- Lu3Pd2 intermetallic (No. 139), (001)-oriented surface: r2SCAN+rVV10 work function 3.72 eV